## aqueous [VF(H$_2$O)$_5$]⁺ ion, geometry: octahedral, multiplicity: 4
B3LYP-D4/C-PCM with no outer waters results
harmonic wavenumber of the highest-frequency mode: 3828 cm-1

## vacancy of W in free-standing monolayer WSSe (Janus 2H)
HSE06 results
remark: not checked against measurements
uncharged-defect formation energy (μ_W from bulk bcc W): 6.59 eV

## 4H-carborundum in P6$_3$mc, hexagonal, Cl substitutional on C paired with a P substitutional on C, 4H structure, charge state -1, defect point group C1
PBEsol at r²SCAN's lattice results
⟨d(P–Si)⟩ over 4 Si neighbors of the defect P: 2.128 Å

## gaseous Cu(OH)(Me-amd), name: (N,N'-dimethylacetamidinato)(hydroxo)copper
binary-encounter-Bethe (BEB) theory on Hartree-Fock orbitals with an ωB97M-V threshold results
remark: not checked against measurements; Hartree-Fock's electronic state may differ from DFT's
rate coefficient for ionization by electron impact (Maxwell–Boltzmann distribution, k_BT_e = 2 eV): 5.6e-16 m³/s
rate coefficient for ionization by electron impact (Maxwell–Boltzmann distribution, k_BT_e = 3 eV): 3.6e-15 m³/s
rate coefficient for ionization by electron impact (Maxwell–Boltzmann distribution, k_BT_e = 5 eV): 2.1e-14 m³/s
rate coefficient for ionization by electron impact (Maxwell–Boltzmann distribution, k_BT_e = 10 eV): 1.1e-13 m³/s

## gas-phase dissociative electron attachment e⁻ + Ge(OH)(Me-amd) → Ge(OH) + Me-amd⁻, Me-amd: N,N'-dimethylacetamidinato
B2GP-PLYP-D3(BJ)//ωB97X-D3(BJ) results
remark: not checked against measurements
minimum energy thermochemically required for the reaction at 0 K: 2.06 eV

## cyclo[CH2CH2CH2CH2CH2CH2CH2CH2] adsorbed on Rh(211)
detailed balance with unit sticking on rev-vdW-DF2 results
remark: this method missed its lab check on binding energies
log10 of the desorption rate constant in s⁻¹ at 200 °C: 6.2
log10 of the desorption rate constant in s⁻¹ at 300 °C: 8.0
log10 of the desorption rate constant in s⁻¹ at 400 °C: 9.2

## the reaction Ru(tmm)* + O* → Ru(CH2C(CH)CH2)* + OH* on Ru(10-15), tmm: trimethylenemethane
harmonic transition-state theory on RPBE//rev-vdW-DF2 results
log₁₀(k$_1$/s⁻¹), forward step, per site with θ = 1 for each adsorbed reactant, T = 200 °C: -7.4
log₁₀(k$_1$/s⁻¹), forward step, per site with θ = 1 for each adsorbed reactant, T = 300 °C: -4.0
log₁₀(k$_1$/s⁻¹), forward step, per site with θ = 1 for each adsorbed reactant, T = 400 °C: -1.5
base-10 logarithm of the per-site reverse rate constant in s⁻¹ at 300 °C and unit coverages: 0.1

## the gas-phase dissociative electron attachment e⁻ + GeH3(SiMe3) → GeH2(SiMe3) + H⁻
PBE0-D3(BJ)//ωB97X-D3(BJ) results
remark: not checked against measurements
minimum energy thermochemically required for the reaction at 0 K: 2.73 eV

## first transition state in the aqueous cleavage of the Si-N bond of Si(NHSiH3)2(NH2)-NH2 (a cluster model of silicon nitride) by F⁻, 3 further explicit waters, etchant at 1 mol/L, associative path; at this point: Si-F forms
ωB97M-V/SMD//B3LYP-D4 results
WBI(Si–N_leaving): 0.80
IAO atomic charge at the Si centre: 1.72 e
IAO atomic charge on the departing N atom: -1.03 e
Si-F Wiberg bond order (forming bond): 0.21

## gas-phase InCl$_2$(NH$_2$) fragmenting into InCl(NH$_2$) and atomic chlorine
r²SCAN-D4//ωB97X-D3(BJ) results
remark: not checked against measurements
BDE at 0 K: 3.76 eV

## monoclinic zirconium oxide in P2$_1$/c, monoclinic, C substitutional on O paired with a Si substitutional on Zr, charge -2, on the O site with 4 Zr at 2.15 to 2.27 Å, atom: C with 1 Si at 1.81 Å and 3 Zr at 2.24 to 2.25 Å, part of the defect
r²SCAN results
ground-state partial charge on carbon from Bader analysis: -2.09 e

## gas-phase dissociative ionization e⁻ + AlMe(SiMe3) → Al(SiMe3) + CH3⁺ + 2 e⁻
r²SCAN-D4//ωB97X-D3(BJ) results
remark: not checked against measurements
minimum energy thermochemically required for the reaction at 0 K: 12.51 eV

## gaseous CH3NC(CH3)NCO, 10 Pa partial pressure, N$_2$ buffer gas at 100 Pa
unimolecular rate theory on ωB97M-V//PBE0-D3(BJ) results
remark: this method missed its lab check on main-group rates; faster routes may be missing
log10 k$_{uni}$ (k$_{uni}$ in s⁻¹, summed over all one-step decomposition channels) at 100 °C: -11.6
log10 k$_{uni}$ (k$_{uni}$ in s⁻¹, summed over all one-step decomposition channels) at 200 °C: -6.2
log10 k$_{uni}$ (k$_{uni}$ in s⁻¹, summed over all one-step decomposition channels) at 300 °C: -2.6
log10 k$_{uni}$ (k$_{uni}$ in s⁻¹, summed over all one-step decomposition channels) at 400 °C: -0.1
temperature at which the overall one-step unimolecular dissociation rate reaches 0.01 s⁻¹: 320 °C

## amorphous indium gallium zinc oxide with an atomic ratio of In:Ga:Zn = 2:2:1, O atom (bonded to 1 In, 1 Ga and 1 Zn at 1.82 to 2.20 Å), quenched sample no. 1, free of defects
r²SCAN with semicore states results
remark: such values missed their lab check; a learned potential made the glass
¹⁷O quadrupole coupling constant (C_Q): -3.53 MHz

## a-InGaZnO$_4$ (cooling rate 3 K/ps), O atom (bonded to 2 In and 1 Ga; 3.67 Å from the defect) at interstitial H (charge +1; as a hydroxyl; nearest metals Zn at 2.6 Å, Ga at 2.6 Å, Zn at 2.7 Å, In at 2.8 Å and In at 3.2 Å)
r²SCAN results
remark: not checked against measurements; a learned potential made the glass; includes a lasting rearrangement of the glass; without the cell's charged background, about 0.2 eV higher per unit of positive charge; with the core hole its sign may differ
O 1s binding energy shift in the initial-state approximation, relative to the O mean in the pristine film: -0.42 eV
ΔE$_B$(O 1s, initial state) with respect to the same site in the defect-free cell: 0.04 eV

## coherently strained Au on Pt(100)
RPBE results
remark: the same calculation in r2SCAN+rVV10 missed its lab check on wetting
film growth energy per atom for ML 1 with unstrained bulk metal as the reference (negative sign = wetting): -0.39 eV
formation energy per atom of monolayer 2 relative to the unstrained bulk metal: -0.03 eV
formation energy per atom of monolayer 3 relative to the unstrained bulk metal: 0.01 eV
areal energy cost of depositing the first monolayer from the bulk metal (negative if favorable): -0.79 J m⁻²
monolayer binding energy per adatom, relative to atoms in vacuum, for the first ML (> 0 if bound): 2.85 eV
E$_{buried}$ − E$_{overlayer}$ per film atom, for the first monolayer under the top substrate layer: 0.59 eV